r²SCAN run on tetragonal (P42/nmc) Hf0.5Zr0.5O2 with Gd on 12.5% of the cation sites and compensating vacancies on 3.12% of the O sites, clamped to the polar phase's (111) plane at 0% biaxial strain, in its own lowest orientation, one quasi-random Hf14Zr14Gd4O62 cell (remark: the same calculation in r2SCAN+rVV10 missed its lab check; the tetragonal cell is distorted, and is tetragonal only on average; nearer to cubic than to tetragonal) finished: mean static relative permittivity at constant strain = 31.0, static κ normal to the film at fixed strain, fourfold axis about 55° off the film normal = 27.9, smallest principal static relative permittivity, strain-clamped = 27.1, intermediate principal static dielectric constant (strain-clamped) = 31.3, highest principal static relative permittivity at constant strain = 34.7
B2GP-PLYP-D3(BJ)//ωB97X-D3(BJ) run on the gas-phase dissociative ionization e⁻ + P(SiH3) → P + SiH3⁺ + 2 e⁻ (remark: not checked against measurements) finished: thermochemical threshold at 0 K = 10.61 eV
scalar-relativistic r2SCAN run on single gas-phase pair of neutral Pd and In atoms, μ < 0 if In is δ−, lowest-energy electronic solution found finished: electric dipole moment at an internuclear distance of 0.35 Å = -1.13 D, electric dipole moment at an internuclear distance of 0.4 Å = -1.28 D, electric dipole moment at an internuclear distance of 0.45 Å = -1.67 D, electric dipole moment at an internuclear distance of 0.5 Å = -1.09 D, electric dipole moment at an internuclear distance of 0.6 Å = 1.18 D, electric dipole moment at an internuclear distance of 0.7 Å = 1.29 D
HSE06 on r2SCAN geometries run on amorphous GaZnO_x (Ga/Zn = 1/1), Ga atom (neighbours O at 1.83, 1.85 and 1.87 Å; nearest metal Zn at 2.88 Å; 1.8 Å from the defect) with the most spin in its sphere at an O vacancy (charge +1; the missing O was bonded to 1 Ga and 2 Zn; nearest metals Ga at 1.8 Å, Zn at 2.1 Å, Zn at 2.2 Å, Ga at 2.9 Å and Ga at 3.3 Å) (remark: a learned potential made the glass; this form is never the stable one in HSE06) finished: s-orbital spin population in the atom's PAW sphere = 0.059 electrons, p-projected spin density integrated over the atomic PAW sphere = 0.060 electrons, d-projected spin population within the atomic PAW sphere = 0.021 electrons
DD-PBE0 on r2SCAN geometries run on Rh_i in amorphous Si3N4, Fermi energy at midgap (remark: not checked against measurements; a learned potential made the glass; no lower charge was tried; the guest binds to a flaw of the glass in some cells) finished: most stable charge state = -1 e
r²SCAN run on Ru in P63/mmc, substrate-free layer, 0.85 nm thick, parallel to the (0001) plane, 4 ML thick finished: relaxed interlayer spacing d_1,2 (layers numbered from the top) = 2.051 angstrom, relaxed interlayer spacing d_2,3 (layers numbered from the top) = 2.150 angstrom, relaxed interlayer spacing d_3,4 (layers numbered from the top) = 2.051 angstrom
r2SCAN+rVV10 run on α-cristobalite SiO2(101) surface with 4.9 single silanols/nm², etch step (*O)GeF3 + HCl(g) → *OH + GeClF3(g) (HCl breaking the last Ge-O back bond; once the site has reacted with 2 HF; Ge in place of the reacting Si atom; the site also has a dative bond to *OH), 1.63 nm² supercell finished: slab HOMO energy vs. vacuum before the reaction step = -8.01 eV, vacuum-aligned LUMO level of the starting slab = -2.61 eV, highest occupied orbital energy ε_HOMO of the slab relative to E_vac (post-step, any volatile product removed) = -8.06 eV, vacuum-referenced energy of the slab's lowest unoccupied state after reaction and desorption of any volatile product = -1.61 eV
r2SCAN-D4//PBE0-D3(BJ) run on gas-phase reaction [Lu(NH2)3]2 → 2 Lu(NH2)3 (remark: not checked against measurements) finished: ΔH_diss at 298 K = 278.7 kJ mol⁻¹
HISS run on V_O defect in amorphous In-Ga-Zn oxide, In/Ga/Zn = 5/1/6, independent structural model 1 with 162 atoms (remark: a learned potential made the glass; not checked against measurements; the highest saddle's energy is only estimated) finished: activation energy for long-range migration out of the deepest trap site, charge +2 = 1.33 eV
ωB97X-D3(BJ) run on gaseous SiClI3⁺, doublet, rearranged, cation of: chlorotriiodosilane finished: ZPVE = 0.139 eV, lowest harmonic vibrational frequency = 62 cm^-1, max. harmonic vib. freq. = 651 cm^-1
r2SCAN+rVV10 run on Si(100)-(2×1), with one H on each dimer atom, etch step (*Si)2(*SiH)SiF + HF(g) + H2O(g) → (*Si)(*SiH)SiF2 + *SiH + H2O(g) (HF breaking the Si-Si back bond, with H2O as the proton's relay; biaxially strained by +2%), 1.23 nm² cell finished: interatomic distance between the newly bonded Si and F atoms in the product = 1.60 angstrom, interatomic distance between the newly bonded Si and H atoms in the product = 1.49 angstrom
ωB97M-V//r2SCAN+rVV10 run on hydroxylated monoclinic ZrO2(001) surface with a bridging OH density of 7.5 nm⁻², reaction O-H* + SiMe3(NMe2) → O-SiMe3* + HNMe2 (first ligand exchange), surface cell area 1.07 nm² (remark: not checked against measurements) finished: reactant adsorption energy (negative if bound) = -0.94 eV, ΔE_rxn from the separated reactants to the separated products = -1.10 eV, reaction energy to the adsorbed product state, referenced to the separated reactants, before desorption = -1.54 eV, desorption energy E_des (gaseous product) = 0.44 eV
CCSD(T) with measured sublimation enthalpies and rev-vdW-DF2's formation energy of the solid run on reaction Ni(CH2CHCH2)Cp(g) + AlI3(g) → NiAl(s) + 8/5 CpH(g) + 13/10 I2(g) + 2/5 HI(g) finished: reaction enthalpy at 298 K = 1.96 eV
RPBE//r2SCAN+rVV10 run on fluorinated β-Ga2O3(010) with 11.6 F/nm², ligand transfer F* + Al(CH3)3 → CH3* + AlF(CH3)2, which hands CH3 to a top Ga atom (originally bonded to 3 F and 2 O; already with 2 CH3 in place of as many F; already 2.8 Å from its original site), surface unit cell of 1.37 nm² (remark: r2SCAN+rVV10 missed its lab check on barriers; a barrierless path may exist; a higher saddle may lie on the way; a lower path may exist; a surface atom is also pulled from its site; the surface is metastable, as it has a lower form) finished: energy barrier from the adsorbed state = 1.24 eV, saddle-point energy relative to the separated reactants = 1.16 eV, reverse barrier from the adsorbed products = 0.89 eV
PBE0-D3(BJ) on r2SCAN+rVV10 geometries run on Zr2Al2O7 in the amorphous state, reaction Al-O + HF → Al-F + H-O of one molecule with one Al-O bond, attack at Al with 6 O nearest neighbors, breaking a typical 1.85 Å bond to O, which has 2 Al and 1 Zr neighbors and bond angles of 111° and 114° with that bond (remark: the same calculation in r2SCAN+rVV10 missed its lab check on reaction energies; a learned potential made the glass; other bonds change too; the search is unsure in glasses with a metal; the molecule falls apart with no barrier; the attacked bond doesn't fully break) finished: ΔrE relative to the infinitely separated molecule and glass, negative if exoergic = -0.35 eV
r2SCAN+rVV10 run on (Mg, Hf)-codoped w-GaN with Mg on 4.17% and Hf on 4.17% of cation sites, fully relaxed Ga44Mg2Hf2N48 supercell, one special quasi-random structure finished: mean Z* of Ga normal to the c axis = 2.65 e, mean c-axis Born effective charge of Ga = 2.78 e, mean Z* of Mg normal to the c axis = 1.87 e, mean c-axis Born effective charge of Mg = 1.98 e, mean Z* of Hf normal to the c axis = 3.38 e, mean c-axis Born effective charge of Hf = 3.90 e